Simulation summary

compound & symmetry & system & functional & result \\
\hline
Nb3Ru & P4/mmm & - & r2SCAN & density of states within about 0.4 eV of the Fermi level 0.657 states/eV per atom; highest zone-centre vibration of the computed cell 252.6 cm⁻¹ \\
Sr$_5$CaAg$_4$Zn$_2$ & C2/m & under 4 GPa pressure & r2SCAN & volume 25.9 Å³ per atom \\